First-principles data

HfSnS2Se2 (P3m1), at 1 GPa
functional: optB88-vdW
wavenumber of the lowest-lying optical phonon at the Brillouin zone centre (negative if imaginary): 30.45 cm⁻¹

TaNbW<sub>2</sub> (P2/m)
functional: PBE
atomic volume: 17.0 Å³/atom

Sr<sub>3</sub>CrGaO<sub>6</sub> (R-3c)
functional: PBE+U
ΔE<sub>f</sub>: -2.78 eV/atom

TiSn<sub>3</sub>O<sub>8</sub> (Immm)
functional: PET-MAD-S 1.6 (machine-learned potential)
wavenumber of the lowest-lying optical phonon at the Brillouin zone centre (negative if imaginary): 102.0 cm⁻¹

Ge<sub>5</sub>Se<sub>4</sub>Te (C2/m), at 0.5 GPa
functional: LDA
atomic volume: 22.3 Å³/atom

BiSbSe<sub>2</sub>Te, freestanding sheet, +2% biaxial strain in its plane
functional: PBEsol
wavenumber of the lowest-lying optical phonon at the Brillouin zone centre (negative if imaginary): 46.34 cm⁻¹

Mn<sub>3</sub>CuZn<sub>4</sub> (Cmmm), +1.2% shear strain between [010] and [001]
functional: PET-OMat-S (machine-learned potential)
E<sub>strain</sub>: 0.302 meV per atom
shear stress σ<sub>s</sub>: 0.593 GPa

Ga<sub>2</sub>PSb (P3m1)
functional: HSE06
calculated band-gap energy: 0.00 eV

Sr2CaF6 (Immm)
functional: PBEsol
bulk modulus: 77 GPa

cubic europium titanate
functional: PBE
largest single-site spin moment (m<sub>max</sub>): 6.497 Bohr magnetons

SnSi<sub>4</sub>Ge<sub>5</sub> (I-4m2), -2.4% biaxial strain in the (001) plane
functional: PET-OMat-S (machine-learned potential)
atomic volume: 22.7 Å³/atom

iron(II) bromide (FeBr<sub>2</sub>), freestanding sheet, +4% biaxial strain in its plane
functional: PBEsol
magnetization M: 1.33 μ_B/atom

GaAl<sub>2</sub> (P-3m1)
functional: PBEsol
remark: without LO-TO splitting
top zone-centre optical mode: 272 cm⁻¹

TaNbN2 (P2/m), at 6 GPa
functional: LAK
mean density of states in a window of roughly ±0.4 eV centred on E<sub>F</sub>: 0.367 states/eV per atom

copper peroxide (CuO<sub>2</sub>) (Fd-3m)
functional: MACE-MPA-0 (machine-learned potential)
ΔE<sub>f</sub>: -0.23 eV/atom

zinc-blende InP (F-43m), -4.5% biaxial strain in the (001) plane, other dimensions held
functional: Vashishta (force field)
wavenumber of the lowest-lying optical phonon at the Brillouin zone centre (negative if imaginary): 392.2 cm⁻¹

NaLi<sub>3</sub>H<sub>8</sub>N<sub>4</sub> (C2), at 4.5 GPa
functional: r²SCAN
calculated band-gap energy: 3.71 eV

MgZn<sub>5</sub>O<sub>6</sub> (Cm), -2.25% biaxial strain in the (001) plane
functional: PBEsol
atomic volume: 11.6 Å³/atom

Pd<sub>2</sub>Ni<sub>2</sub>GeSi<sub>3</sub> (Pm), +3% biaxial strain in the (001) plane, other dimensions held
functional: rSCAN
mean density of states in a window of roughly ±0.2 eV centred on E<sub>F</sub>: 0.284 states/eV per atom

InGaSb2 (P3m1)
functional: LDA
remark: without LO-TO splitting
top zone-centre optical mode: 215 cm⁻¹

RuIrO4 (P-421m)
functional: r²SCAN
cell length a: 4.493 Å
c: 6.294 Å
crystal density: 9.338 g/cm^3
average distance from each atom to its closest neighbor: 1.953 Å
shortest bond length from O to its first coordination sphere: 1.944 Å
distance from oxygen to the furthest atom in its first coordination sphere: 2.005 Å

Mo3B (Cmcm)
functional: PBE
crystal density: 9.347 g/cm^3
average distance from each atom to its closest neighbor: 2.329 Å
cell length a: 3.145 Å
b: 9.209 Å
c: 7.327 Å
mean distance between the molybdenum site and the 2 closest atoms: 2.336 Å

NbCu (P4/mmm)
functional: PBE
Debye temperature (elastic): 337.6 K

Sc<sub>6</sub>InN<sub>7</sub> (Immm)
functional: LDA
remark: doubtful: it includes the strain energy of another functional's geometry
ΔE<sub>f</sub>: -1.96 eV/atom

Al<sub>2</sub>B<sub>4</sub>N<sub>5</sub>P (P3m1)
functional: rVV10
remark: doubtful: it includes the strain energy of another functional's geometry
ΔE<sub>f</sub>: -0.38 eV/atom

HfZr<sub>3</sub>O<sub>8</sub> (P1), +3% uniaxial strain along [001]
functional: PBE
calculated band-gap energy: 3.82 eV

Al3InP4 (P-43m), +1% uniaxial strain along [001]
functional: B3LYP
calculated E<sub>g</sub>^dir: 3.006 eV

Cu<sub>2</sub>CdTiS<sub>4</sub> (I-42m)
functional: PBE
atomic volume: 20.6 Å³/atom

CaPdH<sub>3</sub> (Pm-3m), on the lattice of CaNiH3
functional: PBEsol
calculated band-gap energy: 0.00 eV

Cd<sub>4</sub>S<sub>3</sub>Se (P3m1), at 2 GPa
functional: PBE
wavenumber of the lowest-lying optical phonon at the Brillouin zone centre (negative if imaginary): 28.20 cm⁻¹

InBAsSb (R3m)
functional: PBE
bulk modulus: 62 GPa

RhIr<sub>3</sub>O<sub>8</sub> (Cmmm)
functional: PBEsol
remark: doubtful: it includes the strain energy of another functional's geometry
ΔE<sub>f</sub>: -0.89 eV/atom